| formula | symmetry | case | functional | remark | result |
|---|---|---|---|---|---|
| HfC | Fm-3m | Ag migration by the vacancy mechanism, on Hf's site, paired with a vacancy of Hf | DFT-r2SCAN | - | Bader charge of Ag (in the lowest state) 0.08 e; magnetic moment of Ag (in the lowest state) 0 μB; relaxation volume (in the lowest state) -3.6 Å³; shortest Ag-C distance (in the lowest state) 2.34 Å |
| Si2N2O/Si(001) interface | - | N atom (bonded to 3 Si at 1.76 to 1.78 Å; 2.4 Å from the defect's centre; 0.2 Å into the Si from the interface) at an O vacancy (charge 0; 0.5 Å into the amorphous Si2N2O from the interface) in a stack | r2SCAN ΔSCF on HSE06 geometries | atoms' shifts narrowly missed their lab check; one small model of the interface | core-level N 1s binding-energy shift (relative to the same atom without the defect) 0.17 eV |
| aqueous-phase Zr–O bond scission in the ZrO2 cluster model Zr(OH)3-OZr(OH)3 by HO2⁻ without O–O cleavage in the anion | - | 3 additional explicit H₂O, etchant at 1 mol L⁻¹, path starting with binding of the new group at the metal center | r2SCAN-D4/SMD//B3LYP-D4 | this method missed its lab check; in ωB97M-V/SMD it lies below a neighboring minimum, so is no barrier from that side; includes the metal's uptake of water; the metal may hold too few waters; forms with a further bridge, which can be much lower, were left out | Gibbs energy of the second transition state relative to the separated reactants (H transfer, 25 °C) -121.3 kJ/mol |
| Rh substituted for a single top-layer Ti atom at the Si/Ti-terminated (131) face of C54-structured TiSi2 | - | c > b > a cell setting | rev-vdW-DF2 | - | height of Rh above the clean surface's top atoms -0.42 Å; displacement of Rh from the lattice site 0.39 Å; distance from Rh to the nearest Si 2.44 Å; distance from Rh to the nearest Ti 2.84 Å; Bader charge of Rh -0.91 e; largest displacement of a host atom 0.13 Å |
| Si(100)-(2×1), with one H on each dimer atom | - | etch step (*Si)2(*SiH)SnH + H(g) → (*Si)(*SiH)SnH2 + *Si• (H• breaking the Sn-Si back bond, from the Sn side; Sn in place of the reacting Si atom), 1.18 nm² cell | r2SCAN+rVV10 | - | zero-point correction to the reaction energy (from the separated reactants to the product) 0.16 eV |
| O at an interstitial site near the interface between the WSe2 monolayer and its amorphous HfO2 overlayer | - | 0.1 Å into the monolayer WSe2 from interface 1, bonded to 1 Hf + 1 Se at charge 0, bonded to 3 Hf at charge -2 | HSE06+D3(BJ) | one site in one model; one charge is only metastable; includes a wider rearrangement of the stack; the defect moves or rebonds away from this site; not converged with the cell's size; its depth differs with its charge; this method missed its lab check; includes rebonding | vertical level above valence band of monolayer WSe2 (charge -1 to -2) 1.05 eV; relaxation energy after the vertical transition (charge -1 to -2) 2.30 eV; mass-weighted displacement ΔQ between the charge states (-1/-2) 30.3 amu^½ Å |
| gas-phase protolysis Rh(hfac)(CO)2 + (CH3)2NNH2 → Rh(CH3N(CH3)NH)(CO)2 + Hhfac | - | Hhfac: hexafluoroacetylacetone (enol), hfac: hexafluoroacetylacetonate | ωB97M-V//ωB97X-D3(BJ) | this method missed its lab check on activation energies; a lower saddle may exist; one step's saddle wasn't found in DFT | transition-state enthalpy at 298 K (relative to the separated reactants, singlet path, step 1 of 2) 40.3 kJ/mol |
| amorphous In-Ga-Zn-O (In:Ga:Zn = 2:1:1) | - | O atom (bonded to 2 In, 1 Ga and 1 Zn; 2.90 Å from the defect) at an O vacancy holding two H (charge 0; as two H on metals; the missing O was bonded to 1 In, 2 Ga and 1 Zn; nearest metals Ga at 1.7 Å, Zn at 1.8 Å, In at 2.2 Å, Ga at 3.1 Å and In at 3.7 Å) | LAK on r2SCAN geometries | such values missed their lab check; a learned potential made the glass | quadrupole coupling C_Q of ¹⁷O 2.02 MHz |
| Ru(10-10) with its terrace covered by 1.1 F per nm² | - | etch step *RuF4 + *F → RuF5(g) (the Ru is an adatom, and takes F from the terrace), 0.92 nm² surface cell | rev-vdW-DF2//r2SCAN+rVV10 | not checked against measurements; its electronic state is in doubt; other bonds change too; r2SCAN+rVV10's magnetism here may be an artefact | reaction energy (to the adsorbed products, before desorption) 0.02 eV |
| antimony cluster containing 2 atoms, supported on platinum(111) | - | minimum-energy configuration found, non-reacted with the surface | DFT-PBEsol | the same calculation in r2SCAN+rVV10 missed its lab check | binding energy per atom against isolated adatoms (positive if bound) -0.22 eV; energy to detach one atom as an isolated adatom -0.44 eV; binding energy per atom against free atoms (positive if bound) 4.92 eV |
| glassy InGaZnO4 | - | O atom (bonded to 2 In and 1 Zn; 3.67 Å from the defect) at an O vacancy with one H 4.0 Å away (charge -1; as H on metal; the missing O was bonded to 1 In, 1 Ga and 1 Zn; the metals nearest to the vacant site are Ga at 1.4 Å, In at 1.7 Å, Zn at 2.2 Å, Zn at 3.3 Å and In at 3.5 Å) | LAK on r2SCAN geometries | such values missed their lab check; a learned potential made the glass; metals trap two of the electrons, and in HSE06 such forms are almost never as stable as charge +1 | quadrupole coupling C_Q of ¹⁷O 4.25 MHz |
| gas-phase dipolar dissociation e⁻ + WOCl4(py) → WOCl3(py)⁺ + Cl⁻ + e⁻ | - | py: pyridine | B2GP-PLYP-D3(BJ)//ωB97X-D3(BJ) | not checked against measurements | thermochemical threshold energy at 0 K 6.30 eV |
| shorted metal-ferroelectric-metal structure of Pca2_1 Hf0.5Zr0.5O2(001) with Mo(110) as top and bottom electrodes | - | 8-cation-plane ordered film, bcc Mo strained to the film lattice, abrupt single-domain model, cubic fluorite as the zero of polarization, at the top interface every outermost cation replaced by Ta and 1/2 O added for each, P directed away from the top interface | RPBE on r2SCAN+rVV10 geometries | not checked against measurements | out-of-plane electric field in the film (negative if it opposes the polarization) -3.3 MV/cm |
| 4H-SiC | - | complex formed by a S-on-C substitution and a H interstitial, C_k site, net magnetic moment 0 μB when the charge is +3 and 1 μB when it is +2 | DFT-r2SCAN | a lower electronic state was found; it has rearranged away from the named sites; one charge is never the lowest (negative U); the pair isn't bound at some charges; one vibration describes it poorly; from an extrapolated curve; such values missed their lab check | Huang Rhys factor (charge +2, from the geometry of charge +3) 15 |
| gaseous Mo(CO)4(PF3) | - | name: tetracarbonyl(trifluorophosphine)molybdenum | binary-encounter-Bethe (BEB) theory on G0W0 levels//ωB97X-D3(BJ) | not checked against measurements | total electron-impact ionization cross section at 10 eV 0.737 Å²; total electron-impact ionization cross section at 12 eV 1.66 Å²; total electron-impact ionization cross section at 15 eV 3.02 Å²; total electron-impact ionization cross section at 20 eV 6.91 Å²; total electron-impact ionization cross section at 30 eV 14.1 Å²; total electron-impact ionization cross section at 50 eV 20.8 Å² |
| an adlayer of CuCp on Al/Cu-terminated η2-CuAl(001) (axes b < c < a) | - | 1.23 nm² cell | rev-vdW-DF2 | not checked against measurements | mean formation energy per adsorbate (0.8 per nm², against Cu(s), CH4(g) and H2(g)) 5.27 eV; mean formation energy per adsorbate (1.6 per nm², against Cu(s), CH4(g) and H2(g)) 5.21 eV; mean formation energy per adsorbate (2.4 per nm², against Cu(s), CH4(g) and H2(g)) 5.22 eV; mean formation energy per adsorbate (3.2 per nm², against Cu(s), CH4(g) and H2(g)) 5.24 eV; mean formation energy per adsorbate (4.1 per nm², against Cu(s), CH4(g) and H2(g)) 5.65 eV; mean formation energy per adsorbate (4.9 per nm², against Cu(s), CH4(g) and H2(g)) 5.87 eV |